## interstitial H in amorphous InGaZnO4 (cooled at 3 K/ps), 168-atom sample no. 4
HISS + transition-state theory with r2SCAN prefactors results
remark: a learned potential made the glass; the activation energy is too high, to judge by measurements
log10 of the defect diffusion coefficient in cm²/s for charge state +1 at 100 °C: -18.7
log10 of the defect diffusion coefficient in cm²/s for charge state +1 at 200 °C: -15.1
log10 of the defect diffusion coefficient in cm²/s for charge state +1 at 300 °C: -12.7
log10 of the defect diffusion coefficient in cm²/s for charge state +1 at 400 °C: -11.0